DFT results

Formula  Space group  Case  Method  Result
PdTl2In  Cmce  -  DFT-r2SCAN  volume 24.4 Å³/atom
tetragonal MgZn2Be2Te5  #119  -  DFT-r2SCAN  net magnetic moment 0.00 μB/atom
rhombohedral TlAlF6  #148  -  r2SCAN+rVV10  shear modulus 31 GPa; Young's modulus 75 GPa
orthorhombic ordered Cd0.375Zn0.625O  #26  -  DFT-HSE06  net magnetic moment 0.00 μB/atom
La2Ir2O7  Fd-3m  double counting: following, kelvin: 600  r2SCAN+DMFT at 600 K  magnetic ions' share of the states at the poorer edge of the gap by DMFT, taken as 0 if there is no gap or a wide band sets it 0.00 %
15R-SiC  R3m  -  mBJ  theoretical excess of the least direct gap over the band gap in mBJ 1.23 eV
monoclinic sodium cerate (Na2CeO3)  #15  -  derived from HSE06, and from the study of self-trapping (r2SCAN, with the carrier's self-interaction removed), with any spin-orbit correction  theoretical band gap, with any spin-orbit shift, less the depth of the self-trapped hole's level 2.91 eV
monoclinic SrPbSiO5  #15  -  DFT-r2SCAN  density 6.09 g/cm³; cohesive energy 5.32 eV/atom